PBEsol gives a Mo_W^0 center in ordered Mo0.5W0.5O3 [P4mm] (vs. pure elements, 32 atoms/cell) a formation enthalpy of 0.82 eV. PBEsol gives a V_N^0 center (next to 3 Hf and 3 Ti) in Ti2HfCN2 [P3m1] (+2.4% biaxial (0001) strain, 24-atom supercell, elemental reference states) a formation enthalpy of 3.06 eV. PBE+D3(BJ) gives a neutral S vacancy (site 1 of 4) in Mo4S4SeTe3 [P3m1] (36-atom cell, from the pure elements) a formation enthalpy of 3.59 eV. r²SCAN+SOC predicts that a neutral Ta vacancy in ZrTa2C3 [P-3m1] (24-atom cell, from the pure elements) (remark: doubtful: it includes the strain energy of another functional's geometry) has a formation enthalpy of 5.58 eV. PET-OMat-S (machine-learned potential) gives a Ni_S^0 center (next to 3 Ni) in PtNiS2 [R3m] (vs. pure elements, 28 atoms/cell) (remark: doubtful: it includes the strain energy of another functional's geometry) a formation enthalpy of 2.10 eV. PBEsol predicts that a V_Sn^0 center in zeta′-Au5Sn (Sn-rich case, periodic cell with 24 atoms) (remark: doubtful) has a formation enthalpy of 1.36 eV. AM05 predicts that a V_Al^0 center in NiCuAl2 [P4/mmm] (vs. pure elements, 32 atoms/cell) (remark: doubtful: it includes the strain energy of another functional's geometry) has a formation enthalpy of 2.32 eV. PBEsol gives a Li_i^0 center in tetragonal PbTiO3 (vs. pure elements, 30 atoms/cell) a formation enthalpy of -0.11 eV. PET-OMAD-S (machine-learned potential) predicts that a neutral La-on-Ga antisite in La2GaAl2As [Imm2] (30-atom cell, from the pure elements) has a formation enthalpy of 1.76 eV. MACE-MPA-0 (machine-learned potential) predicts that a Cd_Ga^0 center in MgCdGa4O8 [F-43m] (vs. pure elements, 28 atoms/cell) has a formation enthalpy of 3.36 eV. LDA predicts that a V_Ge^0 center (site 1 of 2) in ordered Ge0.75Si0.25O2 [P2/m] (vs. pure elements, 48 atoms/cell) (remark: doubtful: it includes the strain energy of another functional's geometry) has a formation enthalpy of 12.08 eV. LDA predicts that a neutral S interstitial in SbSI [Pnma] (24-atom cell, from the pure elements) (remark: doubtful: it includes the strain energy of another functional's geometry) has a formation enthalpy of 0.97 eV. PBE predicts that a neutral Ag interstitial in Ag2ClBr [R-3m] (under -1.5% of biaxial strain in the (0001) plane ({111} on the underlying cubic axes), 28-atom cell, from the pure elements) has a formation enthalpy of 1.64 eV. PBEsol predicts that a V_Ni^0 center (site 3 of 4) in Ti3CoNi4Si4 [Pm] (vs. pure elements, 24 atoms/cell) has a formation enthalpy of 1.84 eV. WC predicts that a F_i^0 center in NaLiAl2Se4 [C2221] (vs. pure elements, 32 atoms/cell) (remark: doubtful: it includes the strain energy of another functional's geometry) has a formation enthalpy of -2.77 eV. PET-OMat-S (machine-learned potential) gives a V_Si^0 center (6-fold site) in ordered Ge1.5Si1.5N4 [R-3m] (vs. pure elements, 28 atoms/cell) a formation enthalpy of 8.96 eV. r²SCAN+D3(BJ) gives a Sn_i^0 center in TaSnSe4 [P-3m1] (vs. pure elements, 24 atoms/cell) a formation enthalpy of 0.79 eV. PBE predicts that a V_In^0 center (4-fold site) in In2CS [R3m] (vs. pure elements, 28 atoms/cell) has a formation enthalpy of 2.32 eV. PBE gives a Se_Pb^0 center (next to 6 S) in Pb2CdS2Se [P3m1] (vs. pure elements, 24 atoms/cell) (remark: doubtful: it includes the strain energy of another functional's geometry) a formation enthalpy of 2.11 eV. PBEsol predicts that a V_Se^0 center in ordered CdS0.5Se0.5 [R-3m] (vs. pure elements, 28 atoms/cell) has a formation enthalpy of 1.52 eV. PBE gives a V_Al^0 center in Zr4Al2CO [P-3m1] (vs. pure elements, 32 atoms/cell) (remark: doubtful: it includes the strain energy of another functional's geometry) a formation enthalpy of 2.67 eV. PBEsol predicts that an Al_P^0 center in GaAlPSb [R3m] (vs. pure elements, 28 atoms/cell) has a formation enthalpy of 1.99 eV. PBE predicts that an O_i^0 center in lithium-intercalated graphite (LiC6) (Li-rich case, periodic cell with 42 atoms) (remark: doubtful: it includes the strain energy of another functional's geometry) has a formation enthalpy of 0.13 eV. PBE predicts that a neutral H interstitial in L12 MnZn3 [Pm-3m] (32-atom cell, Mn-rich) (remark: not the ground state) has a formation enthalpy of 0.45 eV. PBE predicts that a Nb_Ta^0 center in ordered Ta0.5Nb0.5Al3 [Cmmm] (biaxially strained by -0.75% in the (010) plane (tetragonal {001}), cell of 32 atoms, relative to the elemental phases) (remark: doubtful: it includes the strain energy of another functional's geometry) has a formation enthalpy of -0.44 eV. PBE gives a Se_Bi^0 center in Bi2O2Se [I4/mmm] (vs. pure elements, 25 atoms/cell) a formation enthalpy of 2.79 eV. PBE+D3(BJ) gives an As_i^0 center in zinc blende BAs (As-rich case, periodic cell with 32 atoms) (remark: doubtful: it includes the strain energy of another functional's geometry) a formation enthalpy of 7.68 eV. PBE predicts that a V_In^0 center (site 2 of 2) in defect chalcopyrite ZnIn2Se4 (-1% biaxial (001) strain, 35-atom supercell, elemental reference states) (remark: doubtful: it includes the strain energy of another functional's geometry) has a formation enthalpy of 3.07 eV. r²SCAN+rVV10 predicts that a V_N^0 center (site 1 of 5) in Al2B3N5 [Cm] (vs. pure elements, 30 atoms/cell) (remark: doubtful: it includes the strain energy of another functional's geometry) has a formation enthalpy of 5.83 eV. PBE predicts that a V_C^0 center (site 2 of 4) in ordered Hf0.875Zr0.125C [P4/mmm] (vs. pure elements, 32 atoms/cell) has a formation enthalpy of 1.41 eV. LDA predicts that a V_O^0 center (next to 2 Nb, 4 O and 2 Y) in YNbO4 [P21] (vs. pure elements, 24 atoms/cell) has a formation enthalpy of 5.86 eV. LDA gives a neutral Se-on-S antisite (site 4 of 6) in Hf3ZrS6Se2 [Cm] (24-atom cell, from the pure elements) (remark: doubtful: it includes the strain energy of another functional's geometry) a formation enthalpy of 0.70 eV.